Computed values

PBEsol predicts that RbKCo$_{4}$Te$_{4}$ (C2/m, no. 12) (ferromagnetically ordered) (remark: doubtful) has a heat of formation of -0.29 eV atom⁻¹.

r2SCAN predicts that SrLa$_{2}$PbO$_{6}$ (R$\bar{3}$, no. 148) has a heat of formation of -2.79 eV atom⁻¹.

PBEsol predicts that Ba2CdIn7 (P-4m2) has a heat of formation of -0.41 eV atom⁻¹.

r²SCAN-L gives AlGa$_{4}$PAs$_{4}$ (R3m, no. 160) (remark: doubtful: it includes the strain energy of another functional's geometry) a heat of formation of -0.46 eV atom⁻¹.

MACE-MPA-0 (machine-learned potential) gives MnCu$_{2}$Zn (P4/mmm, no. 123) (remark: doubtful: it relaxed to a cell whose proportions differ from the given one's by over 8%) a heat of formation of 0.02 eV atom⁻¹.

PBEsol predicts that Mg$_{2}$PbH$_{6}$ (P$\bar{3}$1m, no. 162) has a heat of formation of 0.03 eV atom⁻¹.

LDA predicts that HfTi$_{2}$Se$_{6}$ (C2/m, no. 12) (remark: doubtful: it includes the strain energy of another functional's geometry) has a heat of formation of -1.23 eV atom⁻¹.

PBEsol gives Hf$_{2}$CAs (P6$_{3}$/mmc, no. 194) a heat of formation of -1.04 eV atom⁻¹.

PBEsol predicts that Sc$_{4}$WMn$_{5}$ (P4/mmm, no. 123) has a heat of formation of 0.09 eV atom⁻¹.

PET-OMat-S (machine-learned potential) predicts that Ca$_{2}$CoCuN$_{2}$ (Pmmm, no. 47) has a heat of formation of -0.60 eV atom⁻¹.

PET-MAD-S 1.6 (machine-learned potential) predicts that ordered SnPbSe0.25S0.25Te1.5 (#2) has a heat of formation of -0.42 eV atom⁻¹.

r2SCAN predicts that SnAu$_{2}$InBi (P3m1, no. 156) has a heat of formation of -0.03 eV atom⁻¹.

HSE06 predicts that HfCrAl6 (P4/mmm) (remark: doubtful: it includes the strain energy of another functional's geometry) has a heat of formation of -0.28 eV atom⁻¹.

rVV10 gives RuCo$_{3}$ (P$\bar{6}$m2, no. 187) a heat of formation of 0.12 eV atom⁻¹.

OFR2 predicts that TaSn2 (Fddd) has a heat of formation of -0.03 eV atom⁻¹.

Experiment gives ZnS (F-43m) a formation enthalpy of -202.92 kJ/mol (sphalerite, 298.15 K). TM predicts that zinc-blende ZnS has a heat of formation of -0.78 eV atom⁻¹.

N12 gives AgAuIn3 (P2/m) (remark: doubtful: it includes the strain energy of another functional's geometry) a heat of formation of -0.01 eV atom⁻¹.

HSE06 predicts that MgBe$_{3}$Se$_{4}$ (P$\bar{4}$3m, no. 215) has a heat of formation of -0.99 eV atom⁻¹.

r2SCAN gives Ta$_{2}$MoGa$_{2}$ (P4/mbm, no. 127) a heat of formation of -0.27 eV atom⁻¹.

LDA gives Au$_{2}$In$_{2}$Sn (P$\bar{3}$m1, no. 164) (remark: doubtful: it includes the strain energy of another functional's geometry) a heat of formation of -0.09 eV atom⁻¹.

LDA gives Ta2TiSi3C6 (P3m1) (remark: doubtful: it includes the strain energy of another functional's geometry) a heat of formation of 0.02 eV atom⁻¹.

MACE-MPA-0+D3(BJ) (machine-learned potential) gives ordered GaAs$_{0.4}$Sb$_{0.6}$ (I$\bar{4}$m2, no. 119) a heat of formation of -0.17 eV atom⁻¹.

r2SCAN gives Mg2Co2Si (P4/mbm) a heat of formation of -0.11 eV atom⁻¹.

PET-MAD-S 1.6 (machine-learned potential) predicts that SrPbF$_{6}$ (strontium hexafluoroplumbate) (R$\bar{3}$, no. 148) has a heat of formation of -2.94 eV atom⁻¹.